Calculated properties

Within r²SCAN+rVV10, one W atom on free-standing monolayer 1T-PtSe2 with one Pt vacancy (where it lands from above, in a periodic sheet of 47 atoms) is found to have an E_HOMO − E_vac (atom side) of -5.29 eV and a lowest unoccupied molecular orbital (LUMO) energy with respect to the vacuum on the atom's side of the sheet of -4.53 eV. Within r²SCAN+rVV10, single Y atom on free-standing monolayer 1H-WS2 with a V_WS3 vacancy complex (one W and three neighbouring S, cut from the upper face) (where the adatom comes to rest from above, 2D periodic sheet model with 77 atoms) is found to have an E_HOMO − E_vac (atom side) of -5.36 eV and a lowest unoccupied molecular orbital (LUMO) energy with respect to the vacuum on the atom's side of the sheet of -5.00 eV. Within HSE06+rVV10 on r²SCAN+rVV10 geometries, isolated potassium atom on a free-standing hexagonal BN monolayer with a single boron vacancy (adsorption minimum, periodically repeated 71-atom sheet) is found to have an E_HOMO − E_vac (atom side) of -5.43 eV and a lowest unoccupied molecular orbital (LUMO) energy with respect to the vacuum on the atom's side of the sheet of -2.66 eV. Within HSE06+rVV10 on r²SCAN+rVV10 geometries, one silver atom on free-standing monolayer 1H-WSe2 with one tungsten vacancy (where the adatom comes to rest from above, 2D periodic sheet model with 80 atoms) is found to have an E_HOMO − E_vac (atom side) of -5.21 eV and a lowest unoccupied molecular orbital (LUMO) energy with respect to the vacuum on the atom's side of the sheet of -4.47 eV. one W atom on unsupported monolayer h-BN with a four-atom pore (one B and its three neighbours missing) (adsorption minimum, periodically repeated 68-atom sheet) was studied in r²SCAN+rVV10, where its E_HOMO − E_vac (atom side) equals -4.06 eV and its lowest unoccupied molecular orbital (LUMO) energy with respect to the vacuum on the atom's side of the sheet equals -2.84 eV. Within r²SCAN+rVV10, one Al atom on free-standing pristine monolayer 1H-WSe2, at 4% biaxial tension (adsorption minimum, periodically repeated 81-atom sheet) (remark: the spin state depends on the k-mesh) is found to have an E_HOMO − E_vac (atom side) of -4.25 eV and a lowest unoccupied molecular orbital (LUMO) energy with respect to the vacuum on the atom's side of the sheet of -4.15 eV. Within HSE06+rVV10 on r²SCAN+rVV10 geometries, single Cr atom on free-standing ML 1H-MoS2 with a pair of nearest-neighbour vacant S columns (adsorption minimum, periodically repeated 77-atom sheet) is found to have an E_HOMO − E_vac (atom side) of -5.91 eV and a lowest unoccupied molecular orbital (LUMO) energy with respect to the vacuum on the atom's side of the sheet of -4.73 eV. single Ni atom on suspended pristine single-layer h-BN, 6% biaxial tension applied (adsorption minimum, periodically repeated 72-atom sheet) was studied in r²SCAN+rVV10, where its E_HOMO − E_vac (atom side) equals -4.48 eV and its lowest unoccupied molecular orbital (LUMO) energy with respect to the vacuum on the atom's side of the sheet equals -2.67 eV. one Rh atom on free-standing pristine monolayer 1H-MoS2, at 4% biaxial tension (adsorption minimum, periodically repeated 81-atom sheet) was studied in r²SCAN+rVV10, where its E_HOMO − E_vac (atom side) equals -5.56 eV and its lowest unoccupied molecular orbital (LUMO) energy with respect to the vacuum on the atom's side of the sheet equals -5.22 eV. Within HSE06+rVV10 on r²SCAN+rVV10 geometries, W/1T-HfSe2 monolayer with one upper-face Se monovacancy (one W atom, no substrate) (where the adatom comes to rest from above, 2D periodic sheet model with 47 atoms) is found to have an E_HOMO − E_vac (atom side) of -5.52 eV and a lowest unoccupied molecular orbital (LUMO) energy with respect to the vacuum on the atom's side of the sheet of -4.52 eV. Within HSE06+rVV10 on r²SCAN+rVV10 geometries, one antimony atom on free-standing monolayer 1H-WS2 with a vacancy of one tungsten and all its six sulfur neighbours (adsorption minimum, periodically repeated 74-atom sheet) is found to have an E_HOMO − E_vac (atom side) of -5.82 eV and a lowest unoccupied molecular orbital (LUMO) energy with respect to the vacuum on the atom's side of the sheet of -5.35 eV. Within r²SCAN+rVV10, one Zr atom on unsupported monolayer h-BN with a four-atom pore (one B and its three neighbours missing) (adsorption minimum, periodically repeated 68-atom sheet) is found to have an E_HOMO − E_vac (atom side) of -3.82 eV and a lowest unoccupied molecular orbital (LUMO) energy with respect to the vacuum on the atom's side of the sheet of -2.54 eV. free-standing monolayer 1H-MoTe2 with one Te vacancy in the upper face (periodic sheet model, 62 atoms per supercell) was studied in HSE06+rVV10 on r²SCAN+rVV10 geometries, where its highest filled level relative to the vacuum (upper face) equals -5.35 eV and its lowest empty level relative to the vacuum (upper face) equals -3.97 eV. single Fe atom on freestanding pristine monolayer 1H-MoSe2 (adsorption minimum, periodically repeated 81-atom sheet) was studied in r²SCAN+rVV10, where its E_HOMO − E_vac (atom side) equals -4.65 eV and its lowest unoccupied molecular orbital (LUMO) energy with respect to the vacuum on the atom's side of the sheet equals -3.84 eV. single Cu adatom on a free-standing pristine hexagonal SiO2 bilayer (adsorption minimum, periodically repeated 84-atom sheet) was studied in HSE06+rVV10 on r²SCAN+rVV10 geometries, where its E_HOMO − E_vac (atom side) equals -4.72 eV and its lowest unoccupied molecular orbital (LUMO) energy with respect to the vacuum on the atom's side of the sheet equals -3.00 eV. Al single atom + V_Te(top) in free-standing 1H-MoTe2 monolayer (where the adatom comes to rest from above, 2D periodic sheet model with 62 atoms) was studied in r²SCAN+rVV10, where its E_HOMO − E_vac (atom side) equals -5.00 eV and its lowest unoccupied molecular orbital (LUMO) energy with respect to the vacuum on the atom's side of the sheet equals -4.59 eV. Within HSE06+rVV10 on r²SCAN+rVV10 geometries, Na single atom + V_Te(top) in free-standing 1H-MoTe2 monolayer (where the adatom comes to rest from above, 2D periodic sheet model with 62 atoms) is found to have an E_HOMO − E_vac (atom side) of -4.91 eV and a lowest unoccupied molecular orbital (LUMO) energy with respect to the vacuum on the atom's side of the sheet of -3.75 eV. Within r²SCAN+rVV10, Cs adatom on free-standing O-doped 1H-MoS2 monolayer (one upper-face S replaced by O) (where the adatom comes to rest from above, 2D periodic sheet model with 81 atoms) (remark: the spin state depends on the k-mesh) is found to have an E_HOMO − E_vac (atom side) of -3.59 eV and a lowest unoccupied molecular orbital (LUMO) energy with respect to the vacuum on the atom's side of the sheet of -3.52 eV. Within HSE06+rVV10 on r²SCAN+rVV10 geometries, single Rh atom on suspended h-BN monolayer with a tetravacancy centred on one N whose 6 edge atoms are substituted by O (adsorption minimum, periodically repeated 68-atom sheet) is found to have an E_HOMO − E_vac (atom side) of -4.54 eV and a lowest unoccupied molecular orbital (LUMO) energy with respect to the vacuum on the atom's side of the sheet of -2.25 eV. single Mn atom on freestanding pristine monolayer 1H-WS2 (adsorption minimum, periodically repeated 81-atom sheet) was studied in r²SCAN+rVV10, where its E_HOMO − E_vac (atom side) equals -3.95 eV and its lowest unoccupied molecular orbital (LUMO) energy with respect to the vacuum on the atom's side of the sheet equals -3.83 eV. Within r²SCAN+rVV10, W adatom on free-standing O-doped 1H-MoSe2 monolayer (one upper-face Se replaced by O) (where the adatom comes to rest from above, 2D periodic sheet model with 81 atoms) is found to have an E_HOMO − E_vac (atom side) of -4.67 eV and a lowest unoccupied molecular orbital (LUMO) energy with respect to the vacuum on the atom's side of the sheet of -4.13 eV. Within r²SCAN+rVV10, one Ru atom on free-standing pristine monolayer 1H-MoS2, at 2% biaxial tension (adsorption minimum, periodically repeated 81-atom sheet) is found to have an E_HOMO − E_vac (atom side) of -5.27 eV and a lowest unoccupied molecular orbital (LUMO) energy with respect to the vacuum on the atom's side of the sheet of -4.63 eV. Within r²SCAN+rVV10, single Mn atom on free-standing monolayer 1H-WSe2 with a V_WSe3 vacancy complex (one W and three neighbouring Se, cut from the upper face) (where the adatom comes to rest from above, 2D periodic sheet model with 77 atoms) is found to have an E_HOMO − E_vac (atom side) of -5.21 eV and a lowest unoccupied molecular orbital (LUMO) energy with respect to the vacuum on the atom's side of the sheet of -4.76 eV. one Ca atom on free-standing monolayer 1H-MoS2 with two neighbouring empty S columns (where it lands, in a periodic sheet of 77 atoms) was studied in r²SCAN+rVV10, where its E_HOMO − E_vac (atom side) equals -4.92 eV and its lowest unoccupied molecular orbital (LUMO) energy with respect to the vacuum on the atom's side of the sheet equals -4.25 eV. Within HSE06+rVV10 on r²SCAN+rVV10 geometries, single Y adatom on a free-standing pristine hexagonal SiO2 bilayer (adsorption minimum, periodically repeated 84-atom sheet) is found to have an E_HOMO − E_vac (atom side) of -2.49 eV and a lowest unoccupied molecular orbital (LUMO) energy with respect to the vacuum on the atom's side of the sheet of -2.31 eV. one Mg atom on free-standing monolayer 1H-WSe2 with one Se vacancy in the upper face (where it lands from above, in a periodic sheet of 80 atoms) was studied in r²SCAN+rVV10, where its E_HOMO − E_vac (atom side) equals -4.66 eV and its lowest unoccupied molecular orbital (LUMO) energy with respect to the vacuum on the atom's side of the sheet equals -3.84 eV. Cu adatom on a free-standing 1H-MoSe2 monolayer with a V_Se2 column vacancy (top and bottom Se of the same column missing) (adsorption minimum, periodically repeated 79-atom sheet) was studied in r²SCAN+rVV10, where its E_HOMO − E_vac (atom side) equals -4.82 eV and its lowest unoccupied molecular orbital (LUMO) energy with respect to the vacuum on the atom's side of the sheet equals -4.26 eV. Within HSE06+rVV10 on r²SCAN+rVV10 geometries, one Zn atom on free-standing monolayer 1H-MoS2 with a vacancy of one Mo and all its six S neighbours (where it lands, in a periodic sheet of 74 atoms) is found to have an E_HOMO − E_vac (atom side) of -6.16 eV and a lowest unoccupied molecular orbital (LUMO) energy with respect to the vacuum on the atom's side of the sheet of -5.48 eV. Within HSE06+rVV10 on r²SCAN+rVV10 geometries, single Ga atom on freestanding pristine monolayer 1H-MoSe2 (adsorption minimum, periodically repeated 81-atom sheet) (remark: the spin state depends on the k-mesh) is found to have an E_HOMO − E_vac (atom side) of -4.05 eV and a lowest unoccupied molecular orbital (LUMO) energy with respect to the vacuum on the atom's side of the sheet of -3.65 eV. one cadmium atom on a suspended hexagonal BN single layer containing a double vacancy (adsorption minimum, periodically repeated 70-atom sheet) was studied in HSE06+rVV10 on r²SCAN+rVV10 geometries, where its E_HOMO − E_vac (atom side) equals -6.32 eV and its lowest unoccupied molecular orbital (LUMO) energy with respect to the vacuum on the atom's side of the sheet equals -2.18 eV. one Nb atom on free-standing monolayer h-BN with a four-atom hole (one N and its three neighbours) (where it lands, in a periodic sheet of 68 atoms) was studied in r²SCAN+rVV10, where its E_HOMO − E_vac (atom side) equals -5.88 eV and its lowest unoccupied molecular orbital (LUMO) energy with respect to the vacuum on the atom's side of the sheet equals -4.70 eV. Within HSE06+rVV10 on r²SCAN+rVV10 geometries, single Ti atom on freestanding pristine monolayer 1H-MoS2 (adsorption minimum, periodically repeated 81-atom sheet) is found to have an E_HOMO − E_vac (atom side) of -4.30 eV and a lowest unoccupied molecular orbital (LUMO) energy with respect to the vacuum on the atom's side of the sheet of -3.70 eV.